When Sn3Si2 (space group R-3m) (+2% biaxial strain in the (0001) plane) is calculated with MACE-MPA-0 (machine-learned potential), the E(ε) − E(0) is 6.296 meV atom⁻¹ and the average in-plane stress (tensile positive) is 1.673 GPa.
We ran HSE06 on hexagonal BaZnSi (space group #194) ((10-10) biaxial strain, ε = +2.4%) and found that its calculated bandgap energy is 0.00 eV.